Calculated properties

We ran r²SCAN+rVV10 on Ba4Sb3 (barium antimonide) (I-43d) and found that its magnetic moment is 0.00 Bohr magnetons per atom.
We ran r²SCAN on Co2Ta5O14 (P42/mnm) (remark: the magnetic order is undecided) and found that its magnetic moment is 0.24 Bohr magnetons per atom.
We ran r²SCAN on CoScTe (F-43m) and found that its magnetic moment is 0.00 Bohr magnetons per atom.
When Li4Cr5F30 (lithium chromium fluoride) (P-1) is calculated with r²SCAN+U+rVV10 (remark: the magnetic order is undecided), the magnetic moment is 0.10 Bohr magnetons per atom.
We ran r²SCAN on intermetallic PdSn4 (P3121) and found that its magnetic moment is 0.00 Bohr magnetons per atom.
We ran r²SCAN+rVV10 on SrSeO3 (P21/m) and found that its magnetic moment is 0.00 Bohr magnetons per atom.
We ran r²SCAN on Nb4CuC3Bi (P3m1) and found that its magnetic moment is 0.00 Bohr magnetons per atom.
We ran r²SCAN on intermetallic Ti8W17Al7 (Fm-3m) and found that its magnetic moment is 0.00 Bohr magnetons per atom.
When intermetallic ZrPt (P63/mmc) is calculated with r²SCAN, the magnetic moment is 0.00 Bohr magnetons per atom.
When LiAg24Ca7F48 (Cm) is calculated with r²SCAN, the magnetic moment is 0.01 Bohr magnetons per atom.
We ran r²SCAN on intermetallic Ta2Ru3Hg2 (I4/mmm) and found that its magnetic moment is 0.00 Bohr magnetons per atom.
We ran r²SCAN+rVV10 on Li9Cu7Te8 (F-43m) and found that its magnetic moment is 0.00 Bohr magnetons per atom.
When K2MgBeP2 (potassium magnesium beryllium phosphide) (Ibam) is calculated with r²SCAN, the magnetic moment is 0.00 Bohr magnetons per atom.
When intermetallic Ti7RuRh5Hg2 (I4mm) is calculated with r²SCAN (remark: the magnetic order is undecided), the magnetic moment is 0.05 Bohr magnetons per atom.
We ran r²SCAN on Be3Al4O9 (beryllium aluminum oxide) (P-1) and found that its magnetic moment is 0.00 Bohr magnetons per atom.
We ran r²SCAN on Sc2NiGe6 (scandium nickel germanide) (Cmce) and found that its magnetic moment is 0.00 Bohr magnetons per atom.
We ran r²SCAN on Hf2Zr2C3Bi2 (P-3m1) and found that its magnetic moment is 0.00 Bohr magnetons per atom.
When ordered CsIn0.5Ga0.5O2 (I-4) is calculated with HSE06, the magnetic moment is 0.00 Bohr magnetons per atom.
When Sm2Zr2O5SeS (C2/m) is calculated with r²SCAN (remark: 4f moments left out), the magnetic moment is 0.00 Bohr magnetons per atom.
We ran r²SCAN on LiLa2YTa2O8F4 (P-1) and found that its magnetic moment is 0.00 Bohr magnetons per atom.
When Ba4AgSc2O7Br2 (I4mm) is calculated with r²SCAN+rVV10, the magnetic moment is 0.00 Bohr magnetons per atom.
When EuUO4 (europium uranium oxide) (Cmmm) is calculated with r²SCAN (remark: the magnetic order is undecided), the magnetic moment is 1.17 Bohr magnetons per atom.
We ran r²SCAN on Ba8HfIr4Ta3O24 (Pm-3m) and found that its magnetic moment is 0.03 Bohr magnetons per atom.
We ran r²SCAN+rVV10 on SrTaO2N (Cmcm) and found that its magnetic moment is 0.00 Bohr magnetons per atom.